Computed values

Compound  System  Theory  Remark  Result
transition state of the gas-phase oxidative addition Rh(C2H4)2(acac) + CH3CH2I → Rh(C2H4)2(C2H5)(acac)I  singlet path; acac: acetylacetonate  ωB97X-D3(BJ)  -  C-I distance (breaking bond) 2.56 Å; C-I Mayer bond order (breaking bond) 0.56; Rh-C distance (forming bond) 2.57 Å; Rh-C Mayer bond order (forming bond) 0.39; Rh-I distance (forming bond) 2.67 Å; Rh-I Mayer bond order (forming bond) 0.67
the gas-phase oxidative addition Rh(CH2CHCH2)(CO)2 + CH3CH2I → Rh(CH2CHCH2)(C2H5)I(CO)2  -  ωB97X-D3(BJ)  the path may end in a higher isomer of the product  C-I distance (broken bond, in the product) 4.83 Å; C-I Mayer bond order (broken bond, in the product) 0.10